SnGe3 [Cm, #8] | PBE | density of states within about 0.4 eV of the Fermi level: 0.099 states/eV per atom